Computed values

Formula, Case, Theory, Remark, Result
HF₂⁻-induced splitting of Ga(OH)₂(H₂O)-OGa(OH)₂(H₂O) (Ga₂O₃ model cluster) at its Ga–O bond under aqueous conditions, "3 additional explicit water molecules, 1 M etchant, pathway in which the metal first binds the incoming group", ωB97M-V/C-PCM//B3LYP-D4, "this method missed its lab check; includes the metal's uptake of water; the metal may hold too few waters; forms with a further bridge, which can be much lower, were left out", "Gibbs energy of the reactant complex relative to the separated reactants (25 °C) 4.3 kJ/mol; Gibbs energy of the first intermediate relative to the separated reactants (with the bond whole and a new group other than water on the metal, 25 °C) -18.7 kJ/mol; Gibbs energy of the second intermediate relative to the separated reactants (with the bond whole and a new group other than water on the metal, 25 °C) -57.5 kJ/mol; Gibbs energy of the product complex relative to the separated reactants (25 °C) -33.0 kJ/mol"
reaction of the SiO₂ model cluster Si(OSiH₃)₂F-OSiH₃ with OH⁻ and N(CH₃)₄⁺ in water that breaks the Si–O bond, "associative mechanism, 3 additional explicit waters, preformed etchant complex at 1 mol/L", r2SCAN-D4/SMD//B3LYP-D4, this method missed its lab check, "Gibbs energy of the reactant complex relative to the separated reactants (25 °C) 26.3 kJ/mol; Gibbs energy of the first transition state relative to the separated reactants (Si-O forms, 25 °C) 39.3 kJ/mol; Gibbs energy of the intermediate relative to the separated reactants (adduct, 25 °C) -27.2 kJ/mol; Gibbs energy of the second transition state relative to the separated reactants (Si-O breaks, 25 °C) 13.2 kJ/mol; Gibbs energy of the product complex relative to the separated reactants (25 °C) -23.4 kJ/mol"
"cleavage of the Si–F bond by water, assisted by NH₃, in the Si(SiH₃)₃–F cluster model of halogen-etched silicon in aqueous solution", "associative attack at 1 molar etchant, with 3 more water molecules included explicitly", ωB97M-V/SMD//B3LYP-D4, this method missed its lab check, "Gibbs energy of the reactant complex relative to the separated reactants (25 °C) 17.9 kJ/mol; Gibbs energy of the first transition state relative to the separated reactants (Si-O forms and H transfer, 25 °C) 25.8 kJ/mol; Gibbs energy of the intermediate relative to the separated reactants (adduct, 25 °C) 19.3 kJ/mol; Gibbs energy of the second transition state relative to the separated reactants (Si-F breaks, 25 °C) 33.2 kJ/mol; Gibbs energy of the product complex relative to the separated reactants (25 °C) 1.7 kJ/mol"
"Ga(OH)₂(H₂O)–AsH₂ + H2O (aqueous Ga–As cleavage, GaAs cluster model)", "model with 6 extra explicit waters, bond hydrolysis in pure water", ωB97M-V/SMD//B3LYP-D4, this method missed its lab check; includes the metal's uptake of water; the metal may hold too few waters, "Gibbs energy of the reactant complex relative to the separated reactants (25 °C) -6.3 kJ/mol; Gibbs energy of the first transition state relative to the separated reactants (H transfer, 25 °C) 72.3 kJ/mol; Gibbs energy of the intermediate relative to the separated reactants (with the bond whole and no new group other than water on the metal, 25 °C) 13.1 kJ/mol; Gibbs energy of the product complex relative to the separated reactants (25 °C) -5.0 kJ/mol"